Calculated properties

| compound | symmetry | case | functional | lowest zone-center optical phonon frequency (negative if imaginary) [cm⁻¹] |
|---|---|---|---|---|
| SnReS4 | P-6m2 | - | PBE+D3(BJ) | 32.01 |
| cadmium dichloride | R-3m | -1.5% equibiaxial strain in (0001) | PET-OMat-S+D3(BJ) (machine-learned potential) | 124.6 |
| cubic perovskite strontium tin oxide | - | - | CHGNet 0.3.0 (machine-learned potential) | -71.26 |
| zincblende gallium monophosphide | F-43m | uniaxial [110] strain of +2% | GGA-PBEsol | 348.1 |